HSE06 gives orthorhombic Al4CuPtIr2 (space group C222) a ΔHf of -0.9 eV per atom.